First-principles data

* Rb3Y2(AsO4)3 in C2, monoclinic: r2SCAN mass per unit volume 4.52 g/cm^3, energy relative to the most stable decomposition products 23 meV/atom, cohesive energy 4.97 eV atom⁻¹
* CoPdGa in Pnma, orthorhombic: r2SCAN atomic volume 13.5 Å3/atom
* TaNb2C3 in C2/m, monoclinic: r2SCAN+DMFT at 600 K with a fixed double counting share of the density of states projected onto magnetic ions at the poorer gap edge in dynamical mean-field theory (0 if there is no gap or a wide band sets it) 0.00 %
* (230) Sc2BiTe surface in Pbcm, orthorhombic: r2SCAN workfunction 3.78 eV
* MnAl2Ge2 in P-3m1, trigonal: r2SCAN max. atomic moment 4.28 μB, volume magnetization μ0M 0.00 T, magnitude of the spin polarization at the Fermi level 0.00 %, energy change from FM to the most stable non-FM ordering -48 meV per magnetic atom
* (100) Mn2CrS3 surface in Ibam, orthorhombic: r2SCAN (remark: may be polar) surface energy 0.74 J m-2
* (10-14) MgScAlHfO6 surface in R3, rhombohedral: r2SCAN surface energy 1.58 J m-2
* Y2Si in P-62m, hexagonal: r2SCAN magnetic moment per atom 0.66 μB/atom